crystal & symmetry & method & volume [Å³ per atom] \\
\hline
monoclinic Cs$_2$P$_4$O$_{11}$ & C2 & DFT-r2SCAN & 17.4 \\
Co2P-type MnFeP & - & DFT-r2SCAN & 11.6 \\